Calculated properties

crystal	space group	case	functional	remark	ballistic Landauer conductance at μ − E_F = -0.2 eV [G₀]	ballistic Landauer conductance at μ − E_F = -0.1 eV [G₀]	ballistic Landauer conductance at μ − E_F = +0.1 eV [G₀]	ballistic Landauer conductance at μ − E_F = +0.2 eV [G₀]
AuAl₂	Fm3̄m, cubic	suspended 0.83 nm diameter [100]-oriented nanowire, longitudinal transport at 300 K, one 18-atom Al₁₂Au₆ unit per period	RPBE on rescaled r²SCAN geometries	not checked against measurements	3.54	3.80	4.98	5.60
Ti	P6₃/mmc, hexagonal	suspended 1.03 nm diameter [21̄1̄0]-oriented nanowire, 14 atoms/cell, 300 K, I ∥ wire axis	r2SCAN meta-GGA	not checked against measurements; a lower magnetic state may have been missed; magnetic here, unlike the bulk, perhaps spuriously	9.78	9.24	5.93	5.54
W2N	I41/amd	free-standing 0.46 nm diameter [100] nanowire, 6 atoms per repeat, as W4N2, 300 K, current along the wire	r2SCAN meta-GGA	not checked against measurements; magnetic here, unlike the bulk, perhaps spuriously; another spin state competes	2.49	2.50	1.70	1.59